MgAg3Zn3 (space group P63/m), (0001) surface, 9.0 Å film
functional: PBEsol
surface energy: 1.00 J m⁻²

TaNb2Ru3GeSi2 (space group Amm2)
functional: r2SCAN
E_form: -0.59 eV atom⁻¹

MgZnO₂ (space group P4/nmm), (100) surface plane, thickness t = 9.0 Å
functional: PBEsol+U
electron affinity (EA): 3.74 eV

ZrNbMn₄ (space group P3̄m1), (101̄0) surface plane, thickness t = 12.5 Å
functional: r2SCAN
density of electronic states g(E) within roughly 0.2 eV on either side of the Fermi level: 0.774 states/eV per atom
spin polarisation of the electronic states near the Fermi level: -9.39 %
maximum atom-resolved spin moment: 4.078 μB

Ta₄CN₃ (space group P6̄m2), As_N center (site 1 of 2), substitution level 1/12
functional: r2SCAN
a-axis length: 2.999 angstrom
c-axis lattice parameter: 11.68 angstrom
average nearest-neighbor distance at the 6-coordinate dopant site: 2.401 angstrom
volumetric strain based on volume per atom: 4.029 %

Ti3Ir2NiGa3 (space group P-62m)
functional: r2SCAN
a-axis length: 7.099 angstrom
c-axis lattice parameter: 2.999 angstrom
mass per unit volume: 10.10 g/cm3
mean NN distance: 2.552 angstrom
average bond length from Ga to its 12 closest atoms: 2.772 angstrom

USbTe (space group P4/nmm), (100) surface plane, thickness t = 10.6 Å
functional: r2SCAN
remark: doubtful: it includes the strain energy of another functional's geometry
surface energy: 0.86 J m⁻²

Ba₆Pt₂Au (space group P3̄1m)
functional: r²SCAN+rVV10+SOC
density of electronic states g(E) within roughly 0.2 eV on either side of the Fermi level: 0.625 states/eV per atom

YRuIrSi2 (space group I-4m2), Pd substituting for Ru, 20% Pd
functional: PBEsol
density of electronic states g(E) within roughly 0.4 eV on either side of the Fermi level: 0.363 states/eV per atom

CsLiCdSe₂ (space group I4̄m2)
functional: HSE06
CBM effective mass: 0.22 m₀

MoNCl3 (space group P-1), neutral Cl vacancy (site 4 of 6), 40-atom cell
functional: PBEsol+DMFT
max. long-lived d moment (PM state): 0.679 μB
max. instantaneous d moment: 1.742 μB

Ge4C (space group R-3m), Sb substituting for Ge (site 3 of 4), 1 in 24
functional: GFN1-xTB (tight binding)
density of electronic states g(E) within roughly 0.4 eV on either side of the Fermi level: 0.121 states/eV per atom

Y₂Ti₂O₅S₂ (space group I4/mmm)
functional: PET-OMAD-S (machine-learned potential)
mean atomic volume: 14.5 Å³/atom

VSnO₄ (space group I4₁md), (110) surface plane, thickness t = 6.9 Å
functional: GAM
magnetization M: 0.16 μB/atom

Sr₃Mg₂Cu₂As₄ (space group P3̄m1), In_Mg center, with 12.5% indium
functional: r2SCAN
calculated E_LUMO − E_HOMO: 0.000 eV
calculated maximum gap around the Fermi energy: 0.208 eV

Ti2PtAgAl2 (space group P-6m2)
functional: PBEsol
bulk modulus B_0: 148 GPa

Ti₂W₃C₂N₃ (space group P3m1)
functional: r2SCAN
density of electronic states g(E) within roughly 0.4 eV on either side of the Fermi level: 0.295 states/eV per atom
spin polarisation of the electronic states near the Fermi level: -11.20 %
maximum atom-resolved spin moment: 0.534 μB

TiMoSeTe3 (space group C2/m), sheet, 2 layers
functional: TM
density of electronic states g(E) within roughly 0.2 eV on either side of the Fermi level: 0.709 states/eV per atom

Ba₃Mg₂Zn (space group P4/mmm), (110) surface plane, thickness t = 11.6 Å
functional: vdW-DF2
remark: doubtful
density of electronic states g(E) within roughly 0.2 eV on either side of the Fermi level: 1.187 states/eV per atom

Co2PtNi3Al6, (100) film, about 12 Å thick ({102} on the underlying tetragonal axes), with Ru for the outermost Co
functional: r2SCAN
magnetization M: 0.10 μB/atom

monazite-type CaSeO4 (space group P21/c), neutral Li interstitial, 24-atom cell
functional: AM05
total spin moment m_s of the cell: 1 μB
maximum atom-resolved spin moment: 0.282 μB

NiHfP₂ (space group P4/nmm), Pᵢ⁰ center, periodic cell with 32 atoms
functional: r²SCAN+SOC
remark: doubtful: the average over energy may be far from the value at the Fermi level itself, and can even change the other way
density of electronic states g(E) within roughly 0.4 eV on either side of the Fermi level: 0.375 states/eV per atom

Sc4B7C (space group Pmm2), middle pair
functional: HISS
density of electronic states g(E) within roughly 0.4 eV on either side of the Fermi level: 0.205 states/eV per atom

SrNiO₃ (space group P6₃mc), (101̄0) surface plane, thickness t = 4.6 Å
functional: SOGGA
remark: doubtful: it includes the strain energy of another functional's geometry
surface energy: 0.68 J m⁻²

BaCoO3 (space group Cmcm), (100) surface, 11.4 Å film
functional: r2SCAN
ionisation energy: 4.42 eV

infinite-layer CaCuO₂, F_O center, substitution level 1/16
functional: HSE06
substitution energy: -1.63 eV

MgCuMn3O8 (space group C2/m), Bi substituting for Mn (site 1 of 2), 1 in 6
functional: PBEsol+DMFT
max. long-lived d moment (PM state): 2.923 μB
max. instantaneous d moment: 3.109 μB

Ga₂Al₃N₅ (space group I4/mmm), (110) surface plane, thickness t = 8.2 Å
functional: r2SCAN
electron affinity (EA): 2.54 eV

Ga₂Al₃PSb₃As (space group C2)
functional: r2SCAN
hole effective mass m_h* harmonically averaged over directions: 0.187 m₀
Ga₂Al₃PAs₄–Ga₂Al₃PSb₄ mixing energy (Imm2 endmembers as reference): 11.26 meV per atom

ZnInNO (space group Pmc2₁), V_In⁰ center, periodic cell with 32 atoms
functional: rMS-RPBEl
calculated maximum gap around the Fermi energy: 0.209 eV
calculated E_LUMO − E_HOMO: 0.000 eV

Ag₅Sn (space group R32)
functional: SevenNet-0 (machine-learned potential)
G_VRH: 14.70 GPa
E_VRH: 41.46 GPa
elastic stiffness c11: 95.64 GPa
elastic stiffness c12: 67.84 GPa
elastic stiffness c13: 65.91 GPa
elastic stiffness c33: 100.6 GPa

TiRh₂Al₃, (110) film, around 8 Å in thickness, indices relative to the ordered structure's axes, outermost Al exchanged for Ru
functional: PBEsol
remark: doubtful
maximum atom-resolved spin moment: 0.871 μB